First-principles data

PBEsol on r²SCAN+rVV10 geometries run on unsupported (100) slab of rutile TiO₂ (space group P42/mnm) containing 2 cation layers, bare (remark: not checked against measurements; the film left that phase as it relaxed, and what it became depends on the search; these methods wrongly put other TiO2 phases below rutile) finished: energy difference ΔE relative to the bulk tetragonal rutile (P42/mnm) phase = 594.9 meV per cation